DFT results

According to r2SCAN, a (110)-oriented Cu2Zn3Ga2 surface (Ibam) (slab: large) has a r²SCAN ΔE_ads(H) of -0.04 eV, a r2SCAN-calculated adsorption energy E_ads for CO of -0.97 eV and a r²SCAN adsorption energy difference ΔE_H − ΔE_CO of 0.93 eV. At the r2SCAN level, TiTa2Si6 (P6222) shows a r²SCAN ΔE_ads(H) of -0.31 eV. At the r2SCAN level, a (001)-oriented Fe7Co4Ga surface (P4/mmm) (slab: large) shows a r²SCAN ΔE_ads(H) of -0.26 eV, a r²SCAN ΔE_ads(N) of -0.80 eV and a r2SCAN adsorption energy of H relative to that of N of 0.53 eV. At the r2SCAN level, a (0001)-oriented Ta3Ga2N2 surface (P-6m2) (slab: large) shows a r²SCAN ΔE_ads(H) of -0.36 eV. At the r2SCAN level, a (10-10)-oriented Mg2CuZn3 surface (P6_3/mmc) shows a r²SCAN ΔE_ads(H) of -0.21 eV, a r2SCAN-calculated adsorption energy E_ads for CH3 of 0.77 eV and a r²SCAN adsorption energy difference ΔE_H − ΔE_CH3 of -0.98 eV. According to r2SCAN, Pd2Cd5 (Ibam) (slab: large) (remark: +0.02 eV and −0.03 eV on other faces) has a r²SCAN ΔE_ads(H) of -0.26 eV. At the r2SCAN level, the (100) surface of Ni2SiAs (P21/c) (slab: large) shows a r²SCAN ΔE_ads(H) of 0.06 eV, a r²SCAN ΔE_ads(O) of 0.96 eV and a r2SCAN adsorption energy of H relative to that of O of -0.91 eV. At the r2SCAN level, a (001)-oriented Ti3Ru3PtAu surface (P2/m) (slab: large) shows a r²SCAN ΔE_ads(H) of -0.15 eV, a r2SCAN-calculated adsorption energy E_ads for OH of 0.62 eV and a r²SCAN adsorption energy difference ΔE_H − ΔE_OH of -0.77 eV. At the r2SCAN level, a (0001)-oriented kagome CoSn surface (slab: large) shows a r²SCAN ΔE_ads(H) of -1.00 eV, a r²SCAN ΔE_ads(S) of -1.98 eV and a r2SCAN adsorption energy of H relative to that of S of 0.97 eV. At the r2SCAN level, a (100)-oriented Ni2Pt3 surface (P-1) shows a r²SCAN ΔE_ads(H) of -0.52 eV, a r²SCAN ΔE_ads(S) of -1.67 eV and a r2SCAN adsorption energy of H relative to that of S of 1.14 eV. At the r2SCAN level, a (001)-oriented Ti2ZnSb3 surface (P-4m2) (slab: large) shows a r²SCAN ΔE_ads(H) of -0.07 eV, a r2SCAN-calculated adsorption energy E_ads for CH3 of 0.64 eV and a r²SCAN adsorption energy difference ΔE_H − ΔE_CH3 of -0.72 eV. At the r2SCAN level, the (001) surface of Ti3Rh2Au2 (I4/mmm) (slab: large) shows a r²SCAN ΔE_ads(H) of 0.30 eV. At the r2SCAN level, the (001) surface of Ta8W4AsS23 (Cm) (slab: large) shows a r²SCAN ΔE_ads(H) of -0.65 eV. According to r2SCAN, a (0001)-oriented NiAuBi3 surface (P6_3mc) (slab: large) has a r²SCAN ΔE_ads(H) of -0.08 eV, a r2SCAN-calculated adsorption energy E_ads for CO of -1.22 eV and a r²SCAN adsorption energy difference ΔE_H − ΔE_CO of 1.14 eV. At the r2SCAN level, a (010)-oriented BaIrSb2 surface (Cmcm) shows a r²SCAN ΔE_ads(H) of -0.13 eV, a r2SCAN-calculated adsorption energy E_ads for CO of -0.36 eV and a r²SCAN adsorption energy difference ΔE_H − ΔE_CO of 0.23 eV. At the r2SCAN level, a (001)-oriented Ta8Mo4AsSe23 surface (Cm) (slab: large) shows a r²SCAN ΔE_ads(H) of -0.71 eV.